We ran GW (G₀W₀@r2SCAN) on a (010) film of TlF (about 9 Å thick, with K for the outermost Tl) (remark: doubtful) and found that its theoretical smallest direct gap is 6.434 eV.

When MoNi2Si3(11-20) (space group R3m) (5.6 Å film) is calculated with DFT-PBEsol, the density of states within about 0.2 eV of the Fermi level is 0.808 states/eV per atom.

When C5Ta2Zr4 (space group C2/m) is calculated with MACE-MPA-0 (machine-learned potential), the lowest optical phonon at the zone centre (negative if imaginary) is 129.5 cm⁻¹.

We ran MS-PBEl on Mg2Sn2Sr(100) (space group P4/nmm) (9.5 Å film) and found that its work function is 3.38 eV.

We ran mBEEF on Cu substituting for Ag in chalcopyrite AgGaSe2 (space group I-42d) (1 in 10) (remark: doubtful: it includes the strain energy of another functional's geometry) and found that its substitution energy is 0.10 eV.

When a (100) surface slab of MnSiSr (about 10 Å thick (on the ordered crystal's own axes), with La for the outermost Sr) is calculated with DFT-r2SCAN, the net moment is 0.65 μB/atom.

We ran DFT-PBEsol on the point defect Pb_Zr in Al4C5Zr2 (space group R-3m) (1 in 6) and found that its density of states within about 0.4 eV of the Fermi level is 0.184 states/eV per atom.

When Ba3In2Pd7 (space group C2/m) is calculated with PET-MAD-S 1.6 (machine-learned potential), the energy of formation is -0.65 eV/atom.

We ran optB88-vdW on LaO4Sb (space group I41/a) and found that its mean electron mass is 0.47 m_e.

We ran WC on a (001) film of BaNiGe (about 8 Å thick (on the ordered crystal's own axes), with Ga for the outermost Ge) and found that its density of states within about 0.2 eV of the Fermi level is 0.874 states/eV per atom.

When BiCaNa3Sb2Sr2(010) (space group Amm2) (13.9 Å film) is calculated with HISS, the electron affinity is 1.99 eV.

We ran PBEsol+DMFT on a two-dimensional (2D) nanosheet of Se6Sn2V (space group R-3) (2 layers) (remark: not the ground state) and found that its largest lasting moment of a d shell in the paramagnet is 0.408 μB, its largest instantaneous moment of a d shell is 1.874 μB and its mass enhancement of the quasiparticles is 1.279.

We ran DFT-HSE06 on a neutral Cd vacancy (site 3 of 3) in Cd3HgZn2Te6 (space group P3m1) (36-atom cell) (remark: doubtful) and found that its theoretical widest gap near the Fermi level is 1.037 eV.

We ran r2SCAN+D3(BJ) on the point defect Se_I (site 1 of 2) in I6Na2SnSr (space group R3) (1 in 18) and found that its theoretical widest gap near the Fermi level is 2.607 eV and its theoretical gap between filled and empty levels is 0.419 eV.

We ran DFT-HSE06 on the point defect As_Se in ordered HgS0.5Se0.25Te0.25 (space group Pmm2) (1 in 4) (remark: doubtful: it includes the strain energy of another functional's geometry) and found that its substitution energy is 1.53 eV.

We ran optPBE-vdW on AuCe2OP2(110) (space group C2/m) (3.9 Å film) and found that its net moment is 0.17 μB/atom.